Computed values

amorphous phase of SiO₂, one He atom, at the bottleneck of one simulation cell, within a ring of 6 Si and 6 O, centered 2.31 Å from the nearest atom of the unperturbed glass, shortest contact He···O 2.47 Å by transition-state theory on r2SCAN+rVV10 (remark: not checked against measurements; a learned potential made the glass; uncertain by an order of magnitude or more) => log10 of the permeability in mol/(m s Pa) (that cell's, dilute gas, 25 °C) -16.0, log10 of the permeability in mol/(m s Pa) (that cell's, dilute gas, 200 °C) -15.0, log10 of the permeability in mol/(m s Pa) (that cell's, dilute gas, 400 °C) -14.4, log10 of the permeability in mol/(m s Pa) (that cell's, dilute gas, 900 °C) -13.8